With DFT (PBE), we obtain for ordered Si0.5Ge0.5 (space group P63/mmc, no. 194) a N(E) within ~0.2 eV of EF of 0.336 states/eV per atom and an avg. Fermi velocity vF of 11.98 10⁵ m/s.
With MACE-MPA-0 (machine-learned potential), we obtain for WC-type niobium nitride (-2.4% biaxial strain in the (0001) plane) an energy relative to the unstrained structure of 32.12 meV per atom and a mean in-plane stress σ∥ (positive = tensile) of -20.61 GPa.